Computed values

At the DD-r2SCANH level, K2MgC2O6 [#166] shows a DD-r2SCANH minimum direct gap minus fundamental gap of 0.00 eV.
At the DD-r2SCANH with spin-orbit coupling level, ScAgS2 [#156] shows a DD-r2SCANH minimum direct gap minus fundamental gap of 0.53 eV.
According to DD-r2SCANH with spin-orbit coupling, TaBiO4 [#52] has a DD-r2SCANH minimum direct gap minus fundamental gap of 0.00 eV.
According to DD-r2SCANH with spin-orbit coupling, ordered Ga0.2Al0.8As [#44] has a DD-r2SCANH minimum direct gap minus fundamental gap of 0.13 eV.